Simulation summary

Calculations on Al(acac)I2 adsorbed on Al-terminated θ-CuAl2(001) (acac: acetylacetonate) with r²SCAN+rVV10//rev-vdW-DF2 (remark: the same calculation in rev-vdW-DF2 missed its lab check on binding energies; an adsorbate has partly split) yield a Gibbs adsorption energy within the harmonic approximation at 200 °C and 10 Pa of -0.73 eV, a Gibbs adsorption energy within the harmonic approximation at 300 °C and 10 Pa of -0.40 eV and a Gibbs adsorption energy within the harmonic approximation at 400 °C and 10 Pa of -0.08 eV.
With rev-vdW-DF2, we obtain for CH₃CH(CH₃)CHC(CH₃)CH₃/Ru(0001) (remark: this method missed its lab check on binding energies) a Gibbs adsorption energy within the harmonic approximation at 200 °C and 10 Pa of 0.05 eV, a Gibbs adsorption energy within the harmonic approximation at 300 °C and 10 Pa of 0.35 eV and a Gibbs adsorption energy within the harmonic approximation at 400 °C and 10 Pa of 0.65 eV.
With rev-vdW-DF2, we obtain for AlCl3 adsorbed on Al-terminated Al3Ti(110) (remark: this method missed its lab check on binding energies) a Gibbs adsorption energy within the harmonic approximation at 200 °C and 10 Pa of -0.81 eV, a Gibbs adsorption energy within the harmonic approximation at 300 °C and 10 Pa of -0.57 eV and a Gibbs adsorption energy within the harmonic approximation at 400 °C and 10 Pa of -0.32 eV.
Calculations on CH₃I adsorbed on the Si-terminated (101̄1) surface of hexagonal MoSi₂ with rev-vdW-DF2 (remark: this method missed its lab check on binding energies) yield a Gibbs adsorption energy within the harmonic approximation at 200 °C and 10 Pa of 0.59 eV, a Gibbs adsorption energy within the harmonic approximation at 300 °C and 10 Pa of 0.80 eV and a Gibbs adsorption energy within the harmonic approximation at 400 °C and 10 Pa of 1.01 eV.
With rev-vdW-DF2, we obtain for CH3F adsorbed on Ru/Si-terminated CsCl-type RuSi(110) (remark: this method missed its lab check on binding energies) a Gibbs adsorption energy within the harmonic approximation at 200 °C and 10 Pa of 0.78 eV, a Gibbs adsorption energy within the harmonic approximation at 300 °C and 10 Pa of 0.97 eV and a Gibbs adsorption energy within the harmonic approximation at 400 °C and 10 Pa of 1.16 eV.
With RPBE//rev-vdW-DF2, we obtain for atomic iodine adsorbed on Ti₅Si₃(0001) exposing both Si and Ti atoms (remark: the same calculation in rev-vdW-DF2 missed its lab check on binding energies; its magnetic state may differ from rev-vdW-DF2's; the program warned about an electronic state) a Gibbs adsorption energy within the harmonic approximation at 200 °C and 10 Pa of -2.39 eV, a Gibbs adsorption energy within the harmonic approximation at 300 °C and 10 Pa of -2.18 eV and a Gibbs adsorption energy within the harmonic approximation at 400 °C and 10 Pa of -1.97 eV.
With optB88-vdW//rev-vdW-DF2, we obtain for HN(CH₃)₂ on Si-terminated HfSi(210) (b < c < a setting) (remark: the same calculation in rev-vdW-DF2 missed its lab check on binding energies) a Gibbs adsorption energy within the harmonic approximation at 200 °C and 10 Pa of -0.30 eV, a Gibbs adsorption energy within the harmonic approximation at 300 °C and 10 Pa of -0.05 eV and a Gibbs adsorption energy within the harmonic approximation at 400 °C and 10 Pa of 0.19 eV.
With rev-vdW-DF2, we obtain for CH3Cl adsorbed on Si-terminated ZrSi2(021) (axes c < a < b) (remark: this method missed its lab check on binding energies) a Gibbs adsorption energy within the harmonic approximation at 200 °C and 10 Pa of 0.65 eV, a Gibbs adsorption energy within the harmonic approximation at 300 °C and 10 Pa of 0.87 eV and a Gibbs adsorption energy within the harmonic approximation at 400 °C and 10 Pa of 1.08 eV.
Calculations on PF3 adsorbed on Al/Rh-terminated RhAl(110) with rev-vdW-DF2 (remark: this method missed its lab check on binding energies) yield a Gibbs adsorption energy within the harmonic approximation at 200 °C and 10 Pa of -0.47 eV, a Gibbs adsorption energy within the harmonic approximation at 300 °C and 10 Pa of -0.22 eV and a Gibbs adsorption energy within the harmonic approximation at 400 °C and 10 Pa of 0.03 eV.
Calculations on CH3I adsorbed on Co(0001) with RPBE//rev-vdW-DF2 (remark: the same calculation in rev-vdW-DF2 missed its lab check on binding energies) yield a Gibbs adsorption energy within the harmonic approximation at 200 °C and 10 Pa of 0.94 eV, a Gibbs adsorption energy within the harmonic approximation at 300 °C and 10 Pa of 1.16 eV and a Gibbs adsorption energy within the harmonic approximation at 400 °C and 10 Pa of 1.37 eV.
With r²SCAN+rVV10//rev-vdW-DF2, we obtain for CH3C(CH3)O adsorbed on W(110) (remark: the same calculation in rev-vdW-DF2 missed its lab check on binding energies) a Gibbs adsorption energy within the harmonic approximation at 200 °C and 10 Pa of -0.88 eV, a Gibbs adsorption energy within the harmonic approximation at 300 °C and 10 Pa of -0.59 eV and a Gibbs adsorption energy within the harmonic approximation at 400 °C and 10 Pa of -0.31 eV.
With rev-vdW-DF2, we obtain for HCN/Ir(111) (remark: this method missed its lab check on binding energies) a Gibbs adsorption energy within the harmonic approximation at 200 °C and 10 Pa of -0.17 eV, a Gibbs adsorption energy within the harmonic approximation at 300 °C and 10 Pa of 0.09 eV and a Gibbs adsorption energy within the harmonic approximation at 400 °C and 10 Pa of 0.35 eV.